Computed values

Calculations on Ti3MnIr2 in P4/mmm, #123 with DFT-r2SCAN yield a mean Bader basin volume (Ti) of 9.1 Å³, a mean Bader basin volume (Mn) of 15.8 Å³ and a mean Bader basin volume (Ir) of 21.0 Å³.

With DFT-r2SCAN, we obtain for Hf2V4Ge3C3 in C2/c, #15 a mean Bader basin volume (Hf) of 12.5 Å³, a mean Bader basin volume (V) of 9.3 Å³, a mean Bader basin volume (Ge) of 19.5 Å³ and a mean Bader basin volume (C) of 11.7 Å³.

Calculations on Ti2Co3Ni3 in Pmmm, #47 with DFT-r2SCAN yield a mean Bader basin volume (Ti) of 8.8 Å³, a mean Bader basin volume (Co) of 12.2 Å³ and a mean Bader basin volume (Ni) of 12.5 Å³.

Calculations on C12H16Br2O2 in P-1 with r²SCAN+rVV10 yield a mean Bader basin volume (C) of 7.6 Å³, a mean Bader basin volume (H) of 6.3 Å³, a mean Bader basin volume (O) of 17.9 Å³ and a mean Bader basin volume (Br) of 35.1 Å³.

With DFT-r2SCAN, we obtain for ScMnCo4 in F-43m, #216 a mean Bader basin volume (Sc) of 10.1 Å³, a mean Bader basin volume (Mn) of 13.2 Å³ and a mean Bader basin volume (Co) of 13.7 Å³.

With DFT-r2SCAN, we obtain for PrV2O6(IO3) in Pbcm, #57 a mean Bader basin volume (Pr) of 16.6 Å³, a mean Bader basin volume (V) of 7.2 Å³, a mean Bader basin volume (I) of 15.2 Å³ and a mean Bader basin volume (O) of 15.5 Å³.

Calculations on ZrTiSbP in P-6m2 with DFT-r2SCAN yield a mean Bader basin volume (Zr) of 14.5 Å³, a mean Bader basin volume (Ti) of 10.7 Å³, a mean Bader basin volume (Sb) of 30.2 Å³ and a mean Bader basin volume (P) of 23.2 Å³.

Calculations on NiAlCrO4 in P4122 with r²SCAN+U yield a mean Bader basin volume (Ni) of 8.3 Å³, a mean Bader basin volume (Al) of 3.7 Å³, a mean Bader basin volume (Cr) of 7.4 Å³ and a mean Bader basin volume (O) of 12.2 Å³.